Computed values

r2SCAN+rVV10 run on hydroxylated α-cristobalite SiO2(101) with 4.9 single silanols per nm², etch step (*O)3SiF + HF(g) + HF(g) → (*O)2SiF2 + *OH + HF(g) (HF breaking the Si-O back bond, with a second HF as the proton's relay), surface unit cell of 1.63 nm² finished: bond distance of the new Si–F bond in the final state = 1.58 Å, bond distance of the new O–H bond in the final state = 0.96 Å
r2SCAN+rVV10 run on CH3-Si(111) (every atop Si site bearing one CH3), etch step (*Si)3Si(CH3) + HF(g) → (*Si)2SiF(CH3) + *SiH (HF breaking the Si-Si back bond), 1.15 nm² supercell finished: bond length d_Si–F in the product for the bond formed in the reaction = 1.65 Å, bond length d_Si–H in the product for the bond formed in the reaction = 1.50 Å
r2SCAN+rVV10 run on (0001)-oriented β-Si3N4 covered by OH and NH species at respective areal densities of 6.0 and 6.0 per nm², etch step (*N)2(*NH)Si(OH) + HF(g) + H2O(g) → (*N)(*NH)SiF(OH) + *NH + H2O(g) (HF breaking the Si-N back bond (to *N), with H2O as the proton's relay), 1.50 nm² supercell (remark: the surface is metastable, as it has a lower form) finished: bond length d_Si–F in the product for the bond formed in the reaction = 1.62 Å, bond length d_N–H in the product for the bond formed in the reaction = 1.02 Å